Simulation summary

crystal	space group	system	method	remark	result	measured
ordered Zn0.75Cd0.25S0.25Se0.25Te0.5	Cm, #8	-	HSE06	-	calculated bandgap 1.66 eV	-
ordered W0.75Mo0.25S0.75Se1.25	P3m1, #156	-	r2SCAN+D3(BJ)	without LO-TO splitting	top zone-centre optical mode 422 1/cm	-
ZnSnO3	Pnma, #62	-	r2SCAN+D3(BJ)	doubtful: it includes the strain energy of another functional's geometry	formation energy -1.75 eV/atom	-
FeAl2	Fddd, #70	-	r2SCAN+rVV10	-	formation energy -0.18 eV/atom	FeAl2 (P-1): formation enthalpy -81.59 kJ/mol (298 K)
cubic CdO2	Pa-3, #205	-	GGA-PBEsol	-	calculated bandgap 1.27 eV	-
Hf3Cu	P4/mmm, #123	cell parameters taken from Hf3Pd	GGA-PBEsol	-	bulk resistivity at room temperature 49.5 μΩ cm	-
CsRbTlInO4	P2/m, #10	-	HSE06	-	calculated bandgap 2.43 eV	-
MgScInAl	Pmmm	-	AM05	-	formation energy -0.36 eV/atom	-